Calculated properties

Hg2Ru6Ta11 (I4/mmm), (001) slab
functional: DFT-r2SCAN
remark: on (001), next to Hg and Ru
r2SCAN E_act for surface dissociation of O2 (gas-phase initial state): 0.13 eV